First-principles data

[rev-vdW-DF2//r²SCAN+rVV10] fluorinated α-Al2O3 (0001) surface, bridging F density 15.3 nm⁻², following replacement of 0.7 O nm⁻² at 2 F per O, reaction O(surface) + 2 HF(g) → 2 F(surface) + H2O(g), 1.37 nm² slab cell (remark: not checked against measurements; a rebuilt layer, which a real surface needn't reach): coverage-averaged reaction energy, 0 → this coverage = -0.15 eV
[r²SCAN+rVV10] clean Cu(110) surface after uptake of 5.6 O atoms/nm², reaction O(g) → O(surface), 0.72 nm² slab cell (remark: this method missed its lab check; a rebuilt layer, which a real surface needn't reach): coverage-averaged reaction energy, 0 → this coverage = -5.03 eV
[RPA@PBEsol//r²SCAN+rVV10] HF-covered AlN(10-10) (4.3 HF/nm², initially bare), reaction HF(g) → HF(surface, split or whole), 0.93 nm² slab cell (remark: not checked against measurements): coverage-averaged reaction energy, 0 → this coverage = -3.61 eV
[RPBE//r²SCAN+rVV10] OH-terminated amorphous HfO2 (6.7 nm⁻² initially) after OH-to-Br exchange of 6.7 nm⁻², reaction OH(surface) + 1/2 Br2(g) → Br(surface) + 1/2 O2(g) + 1/2 H2(g), 1.20 nm² slab cell (remark: not checked against measurements; a rebuilt layer, which a real surface needn't reach; one patch of a glass that a learned potential made): coverage-averaged reaction energy, 0 → this coverage = 1.81 eV
[r²SCAN+rVV10] 2×1 dimer-reconstructed (100) face of Si0.5Ge0.5, with one Cl bonded to each dimer atom, once it has adsorbed 6.5 × 10¹⁴ O cm⁻², reaction H2O(g) → O(surface) + H2(g), 1.23 nm² slab cell (remark: this method missed its lab check on metals; a rebuilt layer, which a real surface needn't reach; one random arrangement of the alloy): coverage-averaged reaction energy, 0 → this coverage = -1.43 eV
[rev-vdW-DF2//r²SCAN+rVV10] clean Pt(111) surface after uptake of 11.2 I atoms/nm², reaction HI(g) → I(surface) + 1/2 H2(g), 0.80 nm² slab cell (remark: r2SCAN+rVV10 missed its lab check; a rebuilt layer, which a real surface needn't reach; r2SCAN+rVV10's magnetism here may be an artefact): coverage-averaged reaction energy, 0 → this coverage = -0.94 eV
[r²SCAN+rVV10] silicon (111) surface, fully hydrogen-terminated with one H per top Si atom, after adsorbing 1.7 H per nm², reaction 1/2 H2(g) → H(surface), 1.15 nm² slab cell (remark: this method missed its lab check on metals; a rebuilt layer, which a real surface needn't reach): coverage-averaged reaction energy, 0 → this coverage = 0.29 eV
[HSE06//r²SCAN+rVV10] restructured bare (0001)-oriented beta-Si3N4 surface after exchanging 0.7 × 10¹⁴ N atoms/cm² for 3 F apiece, reaction N(surface) + 3/2 F2(g) → 3 F(surface) + 1/2 N2(g), 1.50 nm² slab cell (remark: not checked against measurements; a rebuilt layer, which a real surface needn't reach; its edge-sharing tetrahedra may be unusually reactive): coverage-averaged reaction energy, 0 → this coverage = -15.58 eV